A niobium-on-antimony substitution (Nb_Sb) in rhombohedral Sb2Te3 was studied in r²SCAN+rVV10, where its d_NN(Nb–Te) at q = +2 equals 2.83 Å, its off-center distance of the Nb dopant, charge state +2 equals 0.18 Å, its d_NN(Nb–Te) at q = +1 equals 2.84 Å, its off-center distance of the Nb dopant, charge state +1 equals 0.16 Å, its d_NN(Nb–Te) at q = 0 equals 2.85 Å and its off-center distance of the Nb dopant, charge state 0 equals 0.13 Å.